Computed values

Calculations on monoclinic Au5Sn (C2, no. 5) with PBEsol yield an average of the 12 shortest interatomic distances from the Au site of 2.935 Å.